Ni2Si [#62], B interstitial (B_i), energetically preferred site, B with 5 Ni and 3 Si neighbors
functional: r2SCAN meta-GGA
lowest of the three local vibrational mode energies of B (host atoms fixed): 60 meV
energy quantum of the second-highest of the three localised boron vibrations with the host held fixed: 76 meV
highest vibrational mode energy ħω of B (host atoms fixed): 95 meV